Relaxed structures from a DFT study of a free-standing (101) film of 8 cation layers cut from polar orthorhombic (Pca21) HfO2; polar axis c, bare

They can include metastable forms, forms that only their symmetry keeps from distorting, and reference structures, such as a clean host or a free molecule. Many lattices were held, and may come from another functional. Learned potentials proposed many of the starting structures, and made any amorphous part.

A film (16 Hf and 32 O atoms), relaxed in r2SCAN+rVV10:
48
Lattice="5.0147 0 0 0 7.2581 0 0 0 27" pbc="T T F"
O 4.626 2.875 7.016
O 2.466 5.723 6.994
O 0.042 5.636 7.169
Hf 1.273 0.055 7.432
O 2.082 1.964 7.545
Hf 1.194 3.973 7.464
O 4.484 0.462 8.302
Hf 3.762 5.758 8.732
Hf 3.789 2.306 8.767
O 2.521 4.07 9.096
O 0.034 4.024 9.199
O 1.984 6.902 9.196
O 2.512 1.925 10.562
O 4.452 6.357 10.605
O 0.008 1.84 10.673
Hf 1.279 3.634 10.877
Hf 1.24 0.18 11.035
O 1.937 5.469 11.475
O 4.441 3.958 11.893
Hf 3.763 2.016 12.377
Hf 3.768 5.769 12.505
O 2.512 0.338 12.715
O 0 0.237 12.802
O 1.939 3.057 12.773
O 4.446 2.585 14.225
O 2.508 5.404 14.196
O 0.005 5.304 14.282
Hf 1.261 7.131 14.493
Hf 1.255 3.625 14.62
O 1.934 1.684 15.103
O 4.443 0.173 15.521
Hf 3.748 5.461 15.962
Hf 3.786 2.008 16.121
O 2.516 3.801 16.324
O 0.005 3.716 16.437
O 1.945 6.542 16.393
O 2.542 1.616 17.799
O 4.49 5.998 17.802
O 0.014 1.571 17.902
Hf 1.282 3.334 18.232
Hf 1.254 7.14 18.265
O 1.977 5.179 18.695
Hf 3.702 1.667 19.534
O 4.586 3.678 19.45
Hf 3.78 5.587 19.565
O 2.549 0.005 19.827
O 2.117 2.764 19.982
O 4.972 7.176 20.006

A film (16 Hf and 32 O atoms), relaxed in r2SCAN+rVV10:
48
Lattice="5.0147 0 0 0 7.2581 0 0 0 29.1" pbc="T T F"
O 1.942 6.017 7.022
O 4.607 3.275 7.81
O 2.123 2.143 7.943
Hf 1.266 4.305 7.869
Hf 1.298 0.276 8.183
O 0.079 5.853 8.622
Hf 3.636 2.467 9.378
O 2.419 4.341 9.472
O 2.483 0.015 9.734
O 0.025 1.014 9.66
Hf 3.819 5.719 10.143
O 4.745 3.889 10.543
O 2.411 2.278 11.098
Hf 1.382 0.496 11.554
O 4.845 6.419 11.724
O 2.408 5.53 11.822
Hf 1.262 3.778 11.885
O 0.266 1.958 12.454
O 2.592 0.436 13.157
Hf 3.685 5.78 13.476
O 2.616 3.543 13.624
O 0.191 4.415 13.569
Hf 3.846 1.895 13.892
O 4.803 0.029 14.374
O 2.47 5.711 15.076
Hf 1.388 3.847 15.347
O 4.865 2.526 15.542
O 2.45 1.65 15.58
Hf 1.256 7.223 15.763
O 0.264 5.356 16.293
O 2.589 3.748 16.976
Hf 3.684 1.941 17.34
O 0.23 0.627 17.397
O 2.651 6.992 17.448
Hf 3.791 5.226 17.677
O 4.792 3.461 18.27
O 2.607 1.76 19.1
Hf 1.346 7.17 19.113
O 2.297 5.083 19.315
O 4.656 6.054 19.361
Hf 1.237 3.364 19.845
O 0.239 1.495 20.05
O 2.251 7.116 20.859
Hf 3.584 1.351 21.088
Hf 3.666 5.407 21.076
O 0.189 4.185 21.244
O 2.74 3.205 21.331
O 4.321 6.985 22.078
